Simulation summary

According to r²SCAN+rVV10, CsCoNpSe$_{3}$ (space group No. 63) has an average Bader volume of Cs of 36.9 Å^3, an average Bader volume of Co of 14.6 Å^3, an average Bader volume of Np of 20.2 Å^3 and an average Bader volume of Se of 34.2 Å^3.

At the r²SCAN+rVV10 level, CsNaSnBr$_{4}$ (space group No. 11) shows an average Bader volume of Cs of 39.0 Å^3, an average Bader volume of Na of 10.2 Å^3, an average Bader volume of Sn of 25.8 Å^3 and an average Bader volume of Br of 41.8 Å^3.